1. aqueous [BF$_{2}$(OH)$_{2}$]⁻ ion, tetrahedral, singlet: ωB97M-V/SMD//B3LYP-D4 with no outer waters WBO(B–F) 0.67, bond order between boron and coordinated OH⁻ from Wiberg analysis 0.81
2. [BF$_{3}$(H$_{2}$O)](aq), tetrahedral, singlet: ωB97M-V/SMD//B3LYP-D4 with no outer waters WBO(B–F) 0.76, B–O(H2O) WBI 0.55